- Ba$_{2}$OAtF [C2/m, No. 12]: r²SCAN+rVV10 electron mass (at 3° from the normal to the bc plane) 0.34 m_e, electron mass (along b) 0.36 m_e, electron mass (at 3° from c) 0.45 m_e
- Sr2P2S6·10H2O [P-1]: r²SCAN+rVV10 electron mass (at 6° from the normal to the ac plane) 0.40 m_e, electron mass (at 6° from the normal to the ab plane) 1.9 m_e, electron mass (at 4° from a) 3.0 m_e
- Rb$_{2}$Sc$_{2}$NpS$_{6}$ [C2/m, No. 12]: r²SCAN+rVV10 electron mass (along a) 2.5 m_e, electron mass (along b) 3.6 m_e
- KPbCoBr5 [C2/c]: r²SCAN+U+rVV10 electron mass (along b) 7.5 m_e, electron mass (at 5° from a) 12 m_e
- Y$_{2}$MgCoO$_{6}$ [P2$_{1}$/c, No. 14]: r²SCAN+U electron mass (along b) 3.4 m_e, electron mass (at 19° from the normal to the bc plane) 3.6 m_e, electron mass (at 19° from c) 34 m_e
- In(NH3)(NH2)F2 [P21/c]: r²SCAN+rVV10 electron mass (at 9° from c) 0.47 m_e, electron mass (across that direction) 0.44 m_e
- C$_{10}$H$_{16}$Cu$_{3}$N$_{10}$Zn [P$\bar{1}$, No. 2]: r²SCAN+rVV10 electron mass (at 14° from b) 28 m_e
- RbTl2F3 [Pmc21]: r²SCAN+rVV10 electron mass (along c) 0.26 m_e, electron mass (along a) 0.69 m_e, electron mass (along b) 1.5 m_e